{"formula": "MnFeSe₄", "sg": "C2/m", "xc": "r2SCAN+rVV10", "distance between the nearest iron and selenium atoms [angstrom]": 2.43, "distance between the nearest manganese and selenium atoms [angstrom]": 2.47}
{"formula": "Zr₅Ga₂Sn", "sg": "I4/mcm", "xc": "r²SCAN", "nearest-neighbour spacing d(Ga–Ga) [angstrom]": 2.69, "distance between the nearest zirconium and gallium atoms [angstrom]": 2.81, "distance between the nearest zirconium and tin atoms [angstrom]": 3.03}